{"formula": "Ag2CuAl2", "sg": "R3m", "xc": "SevenNet-l3i5 (machine-learned potential)", "formation energy [eV per atom]": -0.02}
{"formula": "TiCu2Ag6", "sg": "Immm", "xc": "PET-OMat-S (machine-learned potential)", "formation energy [eV per atom]": 0.11}
{"formula": "V6Pd3NiAg2", "sg": "C2/m", "xc": "BLYP", "remark": "doubtful: it includes the strain energy of another functional's geometry", "formation energy [eV per atom]": 0.09}
{"formula": "full-Heusler Sr2AuBi", "xc": "r²SCAN+SOC", "remark": "doubtful: it includes the strain energy of another functional's geometry", "formation energy [eV per atom]": -0.96}